Computed values

Task: estimate the HSE06 hybrid DFT result for La2 O7 Ti2 in Cmc2_1.
Answer: calculated band gap 4.39 eV
In experiments on La2 O7 Ti2 (P21), the optical gap is 4.0 eV.

Q: What does r2SCAN+U+rVV10 give for the (001) surface of LiNiO2 in C2/m?
A: The surface energy is 1.33 J/m².

Task: estimate the DFT (PBEsol) result for a (111)-oriented surface of cubic Laves phase CaPt2.
Answer: work function 3.10 eV

Q: What does r2SCAN meta-GGA give for Er4S3 in R-3m?
A: The energy of formation is -1.91 eV per atom.

Q: What does r2SCAN meta-GGA give for Cu3 O6 Sc1 in P-3m1 (remark: with most of the surface rearranged)?
A: The mean surface energy of the equilibrium shape is 0.994 J/m², the share of the equilibrium shape on its main form of face is 34 %, the flatness of the equilibrium shape is 1.77, the elongation of the equilibrium shape is 1, the sphericity of the equilibrium shape is 0.89 and the formation energy of a 5 nm particle is -1.234 eV per atom.

Q: What does r2SCAN meta-GGA give for inverse spinel MgIn2S4 in Imma?
A: The net moment is 0.00 μB per atom.

Task: estimate the HSE06, as a correction to r2SCAN+rVV10 result for a (111)-oriented surface of Ca2 O4 Pb1 in Pbam.
Answer: ionisation energy by HSE06 5.91 eV and electron affinity by HSE06 3.13 eV

Q: What does the study of a defect (r2SCAN, along one configuration coordinate) give for an Ir-on-Cu substitution in Cu2 Ge1 S3 Te1 Zn1 in Cm?
A: The width of the defect's emission band at half its height, at 300 K is 0.23 eV and the defect's Huang-Rhys factor is 5.9.

Q: What does G₀W₀@r2SCAN (with r2SCAN's spin-orbit coupling added) give for Al1 Ga1 Sb2 in I-42d?
A: The calculated least direct gap by G0W0 with spin-orbit coupling is 1.36 eV and the calculated excess of the least direct gap over the band gap by G0W0 with spin-orbit coupling is 0.06 eV.

Q: What does r2SCAN+rVV10 give for beta-AgVO3 in Cm?
A: The density is 5.62 g/cm³, the energy above competing phases is -14 meV/atom and the cohesive energy is 5.20 eV/atom.
Experimentally, AgVO3 (orthorhombic) has a density of 5200 kg/m³.

Task: estimate the r2SCAN+rVV10, against HSE06's band edges result for interstitial H in cotunnite (PbCl2) in Pnma.
Answer: defect's deepest level, from the nearer band edge 1.80 eV, defect's donor level, below the conduction-band bottom 1.80 eV, defect's acceptor level, above the valence-band top 3.01 eV and formation energy of interstitial H⁺ at the valence-band top -0.95 eV

Q: What does HSE06 hybrid DFT give for Ga2 O4 Sr1 in P2_1/c?
A: The calculated least direct gap is 4.92 eV, the density is 4.77 g/cm³ and the energy above competing phases is -12 meV/atom.

Task: estimate the r2SCAN+rVV10 result for Na2 O4 Sn1 Zn1 in Pc.
Answer: density 4.27 g/cm³, energy above competing phases 142 meV/atom and cohesive energy 4.11 eV/atom

Task: estimate the r2SCAN meta-GGA result for Ag5 Al4 in P-1.
Answer: mean energy of a set of vacancies 0.34 eV

Task: estimate the HSE06 hybrid DFT result for Ba1 Eu1 O6 Zr2 in P4/mmm.
Answer: calculated band gap 2.44 eV

Task: estimate the r2SCANh result for Ag16 B15 Cd1 Se32 in I-4.
Answer: calculated band gap 0.00 eV